parallel bilayer of CdI2-type CaCl2 midway between AbC AbC and AbC BcA stacking, sites labeled bottom to top, uppercase for anions and lowercase for cations; HSE06-D3(BJ) on r2SCAN+rVV10 geometries (remark: not checked against measurements; sensitive to the layer spacing, which this method didn't relax); energy relative to AbC AbC stacking 14.43 meV per unit cell
AbC CaB-derived PtSSe/PtSe2 bilayer with the upper PtSSe layer translated by 7/12 of the long diagonal, S-Pt-Se from the bottom, lateral sites named A, B, C from below, anions in upper case, cations in lower case, layers strained to a common in-plane lattice, AbC AbC at 1/3; r2SCAN+rVV10 (remark: not checked against measurements); energy relative to AbC AbC stacking 38.80 meV per unit cell; interlayer spacing between the facing atomic planes 3.101 Å; electrostatic potential step (vacuum above minus below) 556.9 mV